Crystal	Symmetry	Case	Functional	Result	measured
δ′-niobium nitride(10-10) slab	P6_3/mmc, hexagonal	slab thickness = 5.1 Å	PBEsol	work function 3.60 eV	NbN (phase not stated): work function = 3.92 eV
Pb4SnSe4Te(11-20) slab	R3m, rhombohedral	slab thickness = 8.7 Å	PBEsol	electron affinity 3.82 eV	-
cubic strontium fluoride(111) slab	-	slab thickness = 6.6 Å	HSE06@PBE	ionization energy 9.50 eV	SrF2 (Fm-3m): ionisation energy = 10.96 eV (printed as work function, counted from valence band top)
MoReS2Te2	Imm2, orthorhombic	neutral missing Te atom (next to 1 Mo and 2 Re), 24-atom supercell, referenced to the pure elements	PBEsol	formation energy 2.37 eV	-